Computed values

crystal  symmetry  system  method  remark  result
protonolysis reaction SiCl(CH₃)₂(NH₂)(g) + NH₃(g) → SiCl(CH₃)(NH₂)₂(g) + CH₄(g)  -  -  ωB97M-V//ωB97X-D3(BJ)  this method missed its lab check on activation energies  enthalpy barrier at 298 K with respect to the free reactants on the singlet potential energy surface 169.6 kJ/mol
monoclinic gallium oxide  -  pair made of a Ti-for-Ga substitution and the Ga vacancy, ground-state structure at each charge state q  HSE06  the spin is unsure; not checked against measurements  relaxation volume ΔV_rel of the +1 charge state, Fermi energy at the valence band edge 0.4 Å3; relaxation volume in charge state +1 with the Fermi level at the conduction band minimum 7.9 Å3
VSi2  P6222  free-standing 1.48 nm thick (0001) film, 7 atomic layers  PBEsol on rescaled r²SCAN geometries  this method missed its lab check on elements' work functions  Φ 4.17 eV
HfO₂/SiO₂ on (001) Si₀.₇₅Ge₀.₂₅ coherently strained to silicon  -  Si atom (bonded to 1 H at 1.47 Å, 2 Si at 2.34 to 2.35 Å and 1 Ge at 2.38 Å; bonded to the added H; 4.6 Å into the Si0.75Ge0.25 from the Si0.75Ge0.25/SiO2 interface at the channel's upper face) at a Si vacancy with added 4 H (charge 0; 3.0 Å into the Si0.75Ge0.25 from the Si0.75Ge0.25/SiO2 interface at the channel's upper face) in a stack  PBEsol ΔSCF on HSE06 geometries  atoms' shifts narrowly missed their lab check; one small model of the interface; the alloy is an ordered stand-in; the frozen core made Si's shifts 12% too large in test molecules  Si 2p CLS vs. the mean BE in the defect-free Si₀.₇₅Ge₀.₂₅ interior -0.04 eV; silicon 2p chemical shift excluding final-state screening, referred to the average photoemission line inside the Si₀.₇₅Ge₀.₂₅ without the defect -0.22 eV; core-hole screening term in the silicon 2p photoemission shift from the mean line inside the Si₀.₇₅Ge₀.₂₅ before the defect is introduced 0.18 eV